BaPdZn2 (space group R-3m) by LDA → mean atomic volume 22.4 Å3/atom
Sc2Rh6B (space group Fm-3m) by vdW-DF3-opt1 → mean atomic volume 13.9 Å3/atom
Ca6S5Se (space group C2/m), under an applied pressure of 8 GPa by r2SCAN → mean atomic volume 21.2 Å3/atom
VAuAl (space group P63/mmc) by r2SCAN (remark: not the ground state) → mean atomic volume 15.8 Å3/atom